| formula | symmetry | system | theory | remark | result |
|---|---|---|---|---|---|
| Si₅CGe₄ | I-4m2, #119 | - | r2SCAN+SOC | - | DOS near EF (about ±0.2 eV) 0.028 states/eV per atom |
| Sr2GaO4 | I4/mmm | - | LDA | doubtful: the average over energy may be far from the value at the Fermi level itself, and can even change the other way | DOS near EF (about ±0.2 eV) 1.352 states/eV per atom |
| CaMgAu2Sn | I-4m2 | on the lattice of SrMgAu2Sn | optB86b-vdW | - | DOS near EF (about ±0.2 eV) 0.541 states/eV per atom |
| TaNbVN3 | Cm | - | LDA | - | DOS near EF (about ±0.2 eV) 0.148 states/eV per atom |
| HfPdCuSn | F-43m | - | r²SCAN | - | DOS near EF (about ±0.2 eV) 0.317 states/eV per atom; Fermi velocity averaged over the Fermi surface 7.424 10⁵ m/s |
| CaLiAuAl intermetallic | Cmc2₁, #36 | - | HSEsol | - | DOS near EF (about ±0.2 eV) 0.348 states/eV per atom |
| TiNi₂ intermetallic | Cmcm, #63 | +2% uniaxial strain along [010], other dimensions held | r²SCAN | doubtful: the average over energy may be far from the value at the Fermi level itself, and can even change the other way | DOS near EF (about ±0.2 eV) 0.868 states/eV per atom |
| BaMgAuAg intermetallic | R3m, #160 | - | HSEsol | - | DOS near EF (about ±0.2 eV) 0.438 states/eV per atom; Fermi velocity averaged over the Fermi surface 7.102 10⁵ m/s |